Simulation summary

crystal & symmetry & case & functional & remark & result \\
\hline
lone aluminum adatom at a B step on Al(111) whose edge has germanium in every second site & - & - & transition-state theory on PBEsol with r2SCAN+rVV10's prefactor & the same calculation in r2SCAN+rVV10 missed its lab check on barriers; the adatom is metastable, as it's lower once it enters or rearranges the surface; the added element's arrangement is assumed & hop frequency per pathway for crossing the descending step at 25 °C 3.3e+10 s⁻¹; hop frequency per pathway for crossing the descending step at 100 °C 8.1e+10 s⁻¹ \\
aqueous [Y(SO4)(OH)(H2O)6] & - & dodecahedral, singlet, ligand bound by 1 sulfuryl O; ligand, in any protonation state: sulfate & ωB97M-V/SMD//B3LYP-D4 with no outer waters & - & HOMO energy level (E$_{HOMO}$) -9.863 eV; E(LUMO) (may correspond to a diffuse state) 0.480 eV; continuum solvation free energy ΔG$_{solv}$ -337.1 kJ/mol; electric dipole moment (μ) 21.52 D \\
dissociation of adsorbed CH$_{3}$CH(CH$_{3}$)OH into adsorbed CH$_{3}$CH(CH$_{2}$)OH and H on CH$_{3}$-precovered Ru(0001) (5.9 CH$_{3}$ per nm²) & - & 1.02 nm² cell & harmonic transition-state theory on r2SCAN+rVV10//rev-vdW-DF2 & the same calculation in rev-vdW-DF2 missed its lab check on clean surfaces' barriers; may be too fast, as any rise to the separated fragments isn't counted & log10 k$_{f}$(200 °C) in s⁻¹ 3.6; log10 k$_{f}$(300 °C) in s⁻¹ 5.0; log10 k$_{f}$(400 °C) in s⁻¹ 6.0 \\
α-cristobalite SiO$_{2}$(101) with a trimethylsiloxy grafting density of 2.4 nm⁻² and 2.4 OH groups per nm² & - & band of the symmetric C-H stretch of CH3 bonded to Si (the higher in wavenumber of 2 such; 2 modes per cell) at the reacting site after the step O-H* + HfCl4 → O-HfCl3* + HCl, 1.6 nm² cell & DFT (PBEsol) & not checked against measurements; one of several forms of this termination; the product may have lower forms & out-of-plane IR intensity per cell 2.7 km/mol \\
a shorted capacitor of polar (Pca21) Hf0.5Zr0.5O2 (001) between Hf-ended HfN(111) electrodes & - & 8 cation planes thick, ordered alloy, rock-salt HfN strained to fit the film, abrupt single-domain model, polarization counted from cubic fluorite, polarized from bottom to top, with one O moved from the film's outermost layer into the electrode at the bottom interface, one per 79 Å², neutral cell, planes counted from the interface that the polarization points away from & r2SCAN+rVV10 & not checked against measurements; the electrode is strained by up to 5.3%; the film became distorted at an interface & average atoms-in-molecules (AIM) charge per cation in cation layer 1 2.15 e; average atoms-in-molecules (AIM) charge per cation in cation layer 2 2.67 e; average atoms-in-molecules (AIM) charge per cation in cation layer 3 2.67 e; average atoms-in-molecules (AIM) charge per cation in cation layer 4 2.67 e; average atoms-in-molecules (AIM) charge per cation in cation layer 5 2.67 e; average atoms-in-molecules (AIM) charge per cation in cation layer 6 2.63 e \\
antipolar Pbca phase of HfO$_{2}$ with 12.5% Ti substitution on the cation sublattice & - & clamped to the polar phase's (111) plane at +2% biaxial strain, in its own lowest orientation, one quasi-random Hf28Ti4O64 cell & HSE06 on r2SCAN+rVV10 geometries & not checked against measurements & film energy relative to the polar orthorhombic phase (Pca2_1) film 21.4 meV per formula unit \\
Si$_{2}$H$_{6}$ on 1 ML Cl-capped Si(111) (one Cl atop each top Si) & - & coverage 0.87 per nm², reacted: split into SiH3 (on Si) and SiH3Cl (with Cl from the surface, unbound), 1 Si-Si bond opened & RPBE-D3//r2SCAN+rVV10 & not checked against measurements; other products may be lower & reactive adsorption energy relative to the gas-phase molecule (negative = exothermic) -0.46 eV \\
3C-SiC & F-43m & W on Si's site, 3C polytype, charge +1, spin 1/2, about D2d symmetry & DD-PBE0 on HSE06 geometries & - & net spin magnetization summed over all C sites 0.14 electrons; net spin magnetization summed over all Si sites 0.17 electrons; net spin magnetization summed over all W sites 0.69 electrons \\
interstitial hydrogen in amorphous indium yttrium oxide (In:Y = 5:1) & - & 12 sampled sites that can trap electrons, Fermi level at the conduction band minimum & HISS & a learned potential made the glass; not checked against measurements & percentage of sites whose stable charge state is +1 92 %; percentage of sites whose stable charge state is -1 8 % \\
wurtzite AlN & P63mc & S on N's site, charge 0, spin 1/2, about Cs symmetry, nucleus: N with 4 Al at 1.85 to 1.90 Å, 3.29 Å from the atom with the most spin & PBEsol on HSE06 geometries & - & ¹⁴N isotropic hyperfine coupling constant 31.2 MHz; ¹⁴N anisotropic hyperfine constant b (A∥ = a + 2b) 1.60 MHz; ¹⁴N nuclear quadrupole coupling constant -0.06 MHz; net unpaired spin inside the atomic Voronoi polyhedron 0.050 electrons \\
HF$_{2}$⁻-induced splitting of the Si–N bond of the water-solvated silicon nitride cluster SiF$_{3}$-NHSiH$_{3}$ & - & 6 further explicit waters, etchant at 1 mol/L, associative path & ωB97M-V/SMD//B3LYP-D4 & this method missed its lab check; in ωB97M-V/SMD it lies below a neighboring minimum, so is no barrier from that side; the vibrations don't confirm a saddle & first transition-state free energy referenced to the reactants at infinite separation (silicon–oxygen bond formation, 25 °C) 30.0 kJ/mol \\
a-In–Ga–Zn–O with cation ratio In:Ga:Zn = 1:4:1 & - & O atom (neighbours Ga at 1.81 Å (which has 4 O), Zn at 1.98 Å (4 O), In at 2.08 Å (5 O)), defect-free, quenched sample 4 & HSE06 ΔSCF on r2SCAN geometries & not checked against measurements; a learned potential made the glass & O 1s chemical shift in binding energy, referenced to the average of all O sites in the defect-free film -0.08 eV \\
reaction Sc(MeCp)3* → Sc(cyclo[C(CH2)CHCHCHCH])(MeCp)2* + H* on Al/Sc-terminated Al3Sc(111) precovered with 6.9 H per nm² & - & 2.03 nm² cell & rev-vdW-DF2 & this method missed its lab check on clean surfaces' barriers; the barrier may be too high, as the path starts above the reactants' lowest state; the search may have missed a lower arrangement of the layer; any barrier to entering the layer is left out & apparent activation energy relative to the gas-phase reactant 0.15 eV \\
interstitial oxygen near the interface between amorphous ZrO$_{2}$ and the underlying amorphous SiO$_{2}$ & - & 0.8 Å into the amorphous ZrO2 from interface 1, bonded to 2 O at charge +2, bonded to 3 Zr at charge -2 & TASK & one site in one model; the defect moves or rebonds away from this site; not converged with the cell's size; its depth differs with its charge; the same calculation in HSE06 missed its lab check & effective correlation energy U (negative for negative-U behavior), charge state +1 0.16 eV; effective correlation energy U (negative for negative-U behavior), charge state 0 1.23 eV; effective correlation energy U (negative for negative-U behavior), charge state -1 -1.18 eV \\
aqueous-phase scission of the aluminum–nitrogen bond in AlCl2(H2O)-NH2 (a molecular model for AlN) by the OH⁻ ion & - & 3 further explicit waters, etchant at 1 mol/L, hydrolysis & r2SCAN-D4/SMD//B3LYP-D4 & this method missed its lab check; includes the metal's uptake of water; the metal may hold too few waters & G$_{rel}$ of the reactant complex (RC) at 25 °C, with the infinitely separated reactants set to zero -54.1 kJ/mol; free energy barrier to Al–N bond breaking measured from the isolated reactants at 25 °C -23.5 kJ/mol; Gibbs free energy change from the separated reactants to the product complex at 25 °C -60.2 kJ/mol \\
carbon (C) & Fd$\bar{3}$m & palladium on a lattice site (PdC), charge -1, 3 unpaired electrons & r2SCAN + T-matrix & not checked against measurements; leaves out scattering by the defect's spin or reorientation & f$_{res}$,min from the phonon scattering phase shifts, sharp or broad resonance 5.6 THz \\
hydroxylated m-HfO$_{2}$($\bar{1}$11) with 2.3 terminal OH, 2.3 bridging OH and 2.3 H$_{2}$O per nm² & - & C atom (in C8H25N4Sn; bonded to 3 H and N; C-N 1.47 Å; one of 2 alike) of reacted Sn(NMe2)4 (turned into C8H25N4Sn (with H from the slab, on Hf and O)), coverage 0.76 per nm² & r2SCAN ΔSCF on r2SCAN+rVV10 geometries & not checked against measurements; other products may be lower & ΔBE(C 1s) relative to C bound to 3 H and N in TDMASn vapor -0.14 eV; initial-state component of the C 1s chemical shift with respect to C with one N and 3 H neighbours in tetrakis(dimethylamido)tin(IV) vapour 0.82 eV; ΔE$_{FS}$(C 1s) relative to C bonded to 3 H and N in gaseous Sn(NMe2)4 -0.96 eV \\
c-indium sesquioxide & - & magnesium–vacancy complex (MgIn–VIn), on the In site with 6 O neighbours at a mean 2.18 Å and the In site with 6 O neighbours at a mean 2.19 Å, net spin 3 μB at charge +1 and 2 μB at charge 0 & HSE06 + one-dimensional multiphonon theory & the same atoms are lower as another defect; the carrier changes its orbital on the way; other routes probably dominate; such values missed their lab check badly, and real capture can be far faster & electron-capture cross section of the +1 charge state at 300 K, direct multiphonon process 1.9e-16 cm²; electron-capture cross section of the +1 charge state at 150 K, direct multiphonon process 7.1e-17 cm²; electron-capture cross section of the +1 charge state at 450 K, direct multiphonon process 3.7e-16 cm²; C$_{n}$ (300 K, direct multiphonon capture, defect charge q = +1 before capture) 4.7e-09 cm³/s; local Arrhenius activation energy of the electron-capture cross-section σ$_{n}$ at about 300 K, trap charge +1 before capture 0.05 eV \\
ε-TaN(10$\bar{1}$1), N-terminated, with one N at 4.8 Å depth replaced by Ni & - & - & BEEF-vdW on rescaled rev-vdW-DF2 geometries & the same calculation in rev-vdW-DF2 missed its lab check on pure metals & substitution energy (Ni taken from ferromagnetic solid Ni, N returned to gaseous NH3 minus 3/2 H2) 5.37 eV \\
intermediate complex in the ligand exchange Rh(C$_{2}$H$_{5}$)$_{2}$Cl + Zn(C$_{2}$H$_{5}$)$_{2}$ → Rh(C$_{2}$H$_{5}$)$_{3}$ + Zn(C$_{2}$H$_{5}$)Cl in the gas phase & - & singlet, with both the old and the new bonds, off the path & ωB97X-D3(BJ) & - & zinc–chlorine distance for the bond that the reaction forms 2.47 Å; Mayer bond order of the new Zn–Cl bond made by the reaction 0.36 \\
the gas-phase reaction Si(CH3)3(NHSi(CH3)3) + Si(NH2)(OSiH3)3 → Si(CH3)3(NH2) + Si(CH3)3(NHSi(OSiH3)3) & - & second reactant: a molecular model of an amino group on oxide; surface modeled: silicon oxynitride & ωB97M-V//ωB97X-D3(BJ) & - & κ$_{Eckart}$ (highest TS, 100 °C) 1; κ$_{Eckart}$ (highest TS, 200 °C) 1; κ$_{Eckart}$ (highest TS, 300 °C) 1; κ$_{Eckart}$ (highest TS, 400 °C) 1 \\
luzonite Ga$_{0.75}$Al$_{0.25}$As & - & tantalum interstitial (Ta$_{\mathrm{i}}$), an ordered alloy & r2SCAN meta-GGA & the spin is unsure; a lower state may be missing & μ_Ta in the PAW sphere at defect charge state q = 0 0.51 μB \\
reaction Al(CH3CH(CH2)CH3)3Cl* + ZrCp2Cl* → Zr(CH3CH(CH2)CH3)Cp2Cl* + Al(CH3CH(CH2)CH3)2Cl* on Al-terminated D023-ZrAl3(110) & - & - & rev-vdW-DF2 & this method missed its lab check; a much lower path may exist; only an estimate, as no saddle converged & activation energy relative to the separately adsorbed reactants 1.74 eV \\
decomposition of adsorbed Co(CH$_{2}$CHCH$_{2}$)(CO)$_{2}$ to adsorbed Co(CO)$_{2}$ and adsorbed CH$_{2}$CHCH$_{2}$ on Co/Si-terminated CoSi$_{2}$(110) & - & - & RPBE//rev-vdW-DF2 & the barrier may be too low, as DFT didn't follow the whole path & intrinsic activation energy of the surface step, from the adsorbed reactant 0.59 eV \\